First-principles data

compound, space group, case, theory, remark, result
strontium titanate (SrTiO3), "P4/mmm, tetragonal", "vanadium replacing titanium, 25% V-doped, under +1.5% (001) epitaxial strain", BLYP, -, total spin magnetic moment of the cell 1 Bohr magnetons; largest local spin magnetic moment μ_spin 0.715 Bohr magnetons
lead iodide (PbI2), "P4_2/mnm, tetragonal", "(001)-oriented surface, film thickness 11.8 Å", DFT-PBEsol, -, surface energy 0.19 J m⁻²
(010)-oriented orthorhombic cesium lead bromide surface, "Pnma, orthorhombic", film thickness 4.5 Å, DFT-PBEsol, -, theoretical E_g (direct) 3.819 eV
ordered ZrSi0.5Ge0.5O4, "I-4, tetragonal", "neutral oxygen self-interstitial, 24 atoms per supercell, pure elements as reference", DFT (LDA), doubtful: it includes the strain energy of another functional's geometry, E_form 1.35 eV
B2 CoGa, "Pm-3m, cubic", "ruthenium replacing gallium, 1 out of 16", r2SCAN+rVV10, -, D(E) averaged from about 0.4 eV below to about 0.4 eV above E_F 0.481 states/eV per atom; near-E_F spin polarization 4.58 %; total spin magnetic moment of the cell 12.6 Bohr magnetons; largest local spin magnetic moment μ_spin 1.666 Bohr magnetons
B20 NiSi, P213, "(001) surface, 4.5 Å film", DFT-PBEsol, -, mean nearest-neighbor separation 2.273 Å; slab thickness d between the centres of the outermost atoms 2.829 Å; minimum distance between any two atoms 2.254 Å
Mg3S2Se, "P-3m1, trigonal", "tellurium replacing selenium, 1 out of 4", RPBE, doubtful: it includes the strain energy of another functional's geometry, energy of substitution 1.24 eV
Sn2Ge6TeSSe6, Cm, -, DFT (LDA), -, "harmonic mean of the directional hole effective masses 0.294 m_e; energy of mixing ΔE_mix (reference states: SnGe3SSe3 and SnGe3TeSe3, both in space group Pm) 7.945 meV/atom"
(10-10)-oriented MgCdZnTe3 surface, "P6_3mc, hexagonal", film thickness 7.7 Å, MACE-MPA-0+D3(BJ) (machine-learned potential), -, surface energy 0.34 J m⁻²
Cd4Ca4AsP3Cl4, "P-6m2, hexagonal", -, DFT-PBE, -, atomic volume 28.1 A^3/atom
ordered Ge1.5Si1.5N4, "R3, rhombohedral", "neutral vacant nitrogen site (next to 2 Ge and 1 Si), supercell size: 28 atoms", DFT-PBE, "doubtful: the moment doesn't fit the electron count, so bands are partly filled on this k-mesh", total spin magnetic moment of the cell 0.898 Bohr magnetons; largest local spin magnetic moment μ_spin 0.065 Bohr magnetons
(010)-oriented ordered Sn0.5Ge0.5Te surface, "Cm, monoclinic", film thickness 4.3 Å, LAK, -, electron affinity 3.75 eV